First-principles data

Task: estimate the HSEsol result for InCuNiZr in No. 216.
Answer: lowest optical phonon at the zone centre (negative if imaginary) 128.7 cm⁻¹